Computed values

Compound & Space group & System & Theory & Remark & Result & measured \\
\hline
rhombohedral TiSiC₂ & R3m, No. 160 & - & DFT (PBEsol) & doubtful & mean electron mass 0.80 electron masses & - \\
monoclinic Ge₂OF₅ & C2/m, No. 12 & - & LAK & doubtful: it includes the strain energy of another functional's geometry & energy of formation -2.46 eV per atom & - \\
trigonal Zn₃S₂Se & P3m1, No. 156 & ordered P3m1 structure with 17% unlike-atom pairs & HSEsol & - & calculated band gap 2.53 eV & - \\
rhombohedral aluminum oxide Al₂O₃ & R3̄, No. 148 & +3% shear deformation between [11̄00] and [0001] & B3LYP & - & calculated smallest direct gap 8.100 eV & unstrained Al2O3 (sapphire, R-3c): band gap 9.0 eV (300 K) \\
monoclinic hafnium zirconium oxide HfZr₂O₆ & C2, No. 5 & under uniaxial strain of +1.2% in the [100] direction & DFT (PBE) & - & energy relative to the unstrained cell 0.450 meV/atom; uniaxial stress, positive in tension 0.496 GPa & - \\
L1₂-ordered Pt₃Ag & - & - & DFT (PBEsol) & - & density of states within about 0.2 eV of the Fermi level 0.874 states/eV per atom; shear modulus (Hill average) 74.86 GPa; Young's modulus (Hill average) 203.5 GPa; elastic constant C11 307.3 GPa; elastic constant C12 208.3 GPa; elastic constant C44 98.84 GPa & - \\
tetragonal CsRbGe₂I₆ & P4/mmm, No. 123 & - & PET-OMat-S+D3(BJ) (machine-learned potential) & - & lowest optical phonon at the zone centre (negative if imaginary) -93.97 cm⁻¹ & - \\
cubic hafnium germanide HfGe & F4̄3m, No. 216 & - & DFT (PBEsol) & - & volume 27.2 Å³ per atom & - \\
cubic cesium zirconium iodide Cs₂ZrI₆ & Fm3̄m, No. 225 & +0.8% (001) biaxial strain & DFT (PBEsol) & - & lowest optical phonon at the zone centre (negative if imaginary) 11.01 cm⁻¹; mean electronic relative permittivity 4.741; long-wavelength refractive index (mean over directions) 2.177 & - \\
TiWZn6 & P4/mmm & - & PET-OMat-S (machine-learned potential) & - & shear modulus (Hill average) 67.77 GPa; Young's modulus (Hill average) 170.1 GPa; elastic constant C11 176.6 GPa; elastic constant C12 87.18 GPa; elastic constant C13 84.88 GPa; elastic constant C33 175.2 GPa & - \\
rhombohedral Nb₂CN & R3̄m, No. 166 & +1% (101̄0) biaxial strain & DFT (PBEsol) & - & density of states within about 0.2 eV of the Fermi level 0.318 states/eV per atom; mean Fermi velocity 7.292 10⁵ m/s; energy relative to the unstrained cell 3.905 meV/atom; mean in-plane stress, positive in tension 5.916 GPa & - \\
tetragonal Zn₄SSeTe₂ & P4̄2m, No. 111 & - & DFT (LDA) & - & hole mass (harmonic mean over directions) 0.203 m_e & - \\